Computed values

According to r2SCAN+U+rVV10 and HSE06, chalcophanite (ZnMn3O7·3H2O) has a highest polar longitudinal frequency of 3590 cm-1. According to r2SCAN+rVV10, tetragonal Cs7Cd3Br13 [I4/mcm] has a nearest neighbours (Cd–Br) of 2.57 Å and a nearest neighbours (Cs–Br) of 3.44 Å. According to r²SCAN, orthorhombic Sr2MgHfS5 [Cmc21] (remark: signs depend on the cell's orientation) has a piezoelectric stress coefficient (e15) of 0.32 C/m², a piezoelectric stress coefficient (e24) of 0.14 C/m², a piezoelectric stress coefficient (e31) of 0.14 C/m², a piezoelectric stress coefficient (e32) of 0.43 C/m² and a piezoelectric stress coefficient (e33) of 0.77 C/m². According to r2SCAN + spin-orbit coupling, electrons in ZnC4N2H4I2 [P21/m] has a Seebeck coefficient at 300 K (doping 1e+18 per cm³) of -677 μV/K, a Seebeck coefficient at 300 K (doping 1e+19 per cm³) of -479 μV/K, a Seebeck coefficient at 300 K (doping 1e+20 per cm³) of -284 μV/K and a Seebeck coefficient at 300 K (doping 1e+21 per cm³) of -102 μV/K. According to r²SCAN, monoclinic Ca2HoTaO6 [P21/c] (at 600 K) has a frequency below which heat is carried in 100 nm grains (50%) of 69 cm-1 and a frequency below which heat is carried in 100 nm grains (90%) of 315 cm-1. At the r2SCAN + spin-orbit coupling level, tetragonal Cu2ZnSiSe4 [I-42m] (remark: The undoped crystal's own electrons and holes change the coefficient by 10 μV/K or more up to 10¹⁸ per cm³ at 900 K, and the second set's often at heavier doping and lower temperature too. Those values hang on the gap, and on giving electrons and holes the same relaxation time. r2SCAN usually makes a gap too narrow. HSE06 gives these bands a gap of 1.50 eV) shows a undoped Seebeck coefficient (600 K) of -448 μV/K and a undoped Seebeck coefficient (900 K) of -302 μV/K. According to r2SCAN+U, triclinic K2Mn(SeO4)2·2H2O [P-1] has a highest phonon frequency of 3592 cm-1, a highest longitudinal phonon frequency at gamma of 3592 cm-1, a mean phonon frequency of 634 cm-1, a Debye temperature of the mean phonon frequency of 1217 K, a widest phonon gap of 1745 cm-1 and a zero point energy of 118.0 meV/atom. At the r²SCAN level, tetragonal BaSm2PdO5 [P4/mbm] shows a highest polar longitudinal frequency of 696 cm-1. At the r²SCAN level, trigonal Sr3HfTi2O9 [P-3m1] shows a highest polar longitudinal frequency of 823 cm-1. According to r²SCAN, rhombohedral Ba3SrRhO6 [R-3c] (at 300 K) has a median free path (heat carriers) of 22 nm, a median speed (heat carriers) of 2.5 km/s and a median lifetime (heat carriers) of 8.7 ps. At the r2SCAN+rVV10 level, hexagonal BaI2 shows a rms displacement along one axis at 0 K (Ba) of 0.046 Å and a rms displacement along one axis at 0 K (I) of 0.048 Å. According to r²SCAN, triclinic Sr3Ga4O9 [P-1] has an isochoric specific heat at 298 K of 0.456 J/(g K). At the r2SCAN+rVV10 level, trigonal BiI3 [P-31m] (at 300 K) shows a lattice thermal conductivity of 0.53 W/(m K), an isotopically pure lattice thermal conductivity of 0.53 W/(m K), a lattice thermal conductivity in 100 nm grains of 0.46 W/(m K), a lattice thermal diffusivity of 0.56 mm²/s, an isochoric heat capacity of 0.95 MJ/(m³ K) and a heat capacity weighted anharmonic linewidth percent of frequency of 4.1. According to r2SCAN + spin-orbit coupling, electron transport in monoclinic NbO2 [P21/c] (remark: The undoped crystal's own electrons and holes change the coefficient by 10 μV/K or more up to 10¹⁹ per cm³ at 600 K and up to 10²⁰ at 900 K, and the second set's often at heavier doping and lower temperature too. Those values hang on the gap, and on giving electrons and holes the same relaxation time. r2SCAN usually makes a gap too narrow. HSE06 gives these bands a gap of 1.16 eV) has a Seebeck coefficient at 900 K (doping 1e+18 per cm³) of -242 μV/K, a Seebeck coefficient at 900 K (doping 1e+19 per cm³) of -261 μV/K, a Seebeck coefficient at 900 K (doping 1e+20 per cm³) of -289 μV/K and a Seebeck coefficient at 900 K (doping 1e+21 per cm³) of -148 μV/K. According to r2SCAN+rVV10, CsCl-type KBr has a rms displacement along one axis at 0 K (K) of 0.068 Å and a rms displacement along one axis at 0 K (Br) of 0.054 Å. According to r2SCAN+rVV10, monoclinic AuSbTe [C2/c] (at 300 K) has a frequency below which heat is carried (50%) of 30 cm-1 and a frequency below which heat is carried (90%) of 56 cm-1.